Calculated properties

Within DFT-r2SCAN, FePtP4 (P21/c) is found to have a largest site-resolved magnetic moment of 1.06 μB, a magnetic polarization J of 0.00 T, an absolute DOS spin polarization at EF of 0.0 % and a min(E_non-FM) − EFM of -38 meV per magnetic atom.
Within r²SCAN+rVV10, B1 H4 Tl1 (P4/nmm, tetragonal) is found to have a ΔHf of -0.08 eV atom⁻¹.
Within r²SCAN+rVV10, Pd1 Pt3 S4 (Cmmm, orthorhombic) is found to have a net spin moment of 0.00 μB/atom.
Within a learned potential, on a structure that the potential relaxed and DFT didn't, NaLi2Sn2 (I4/mmm) is found to have a MLIP-relaxed volume (no DFT relaxation) of 21.02 Å³ per atom, a formation energy from a machine-learning potential on its own relaxed structure without DFT relaxation of -0.300 eV atom⁻¹ and an energy relative to competing phases from a machine-learning potential, on a geometry optimized with the potential but not with DFT of 53 meV atom⁻¹.
Within DFT-r2SCAN, B4 P3 Si1 (P4̄3m, cubic) is found to have a ΔHf of -0.24 eV atom⁻¹.
Within optB86b-vdW, Se5 Te1 (P2, monoclinic) is found to have a ρ of 5.46 g/cm³ and a decomposition energy (negative if stable) of 10 meV atom⁻¹.
Within DFT-r2SCAN, Hg1 K1 Pd3 S2 (R3̄m, rhombohedral) is found to have a ΔHf of -0.57 eV atom⁻¹.
Within DFT-r2SCAN, O7 V2 Zr1 (Pa3̄, cubic) is found to have a theoretical min. direct gap of 3.01 eV. As measured, it has an optical gap of 2.05 eV (ceramic, 298 K, UV-vis absorption).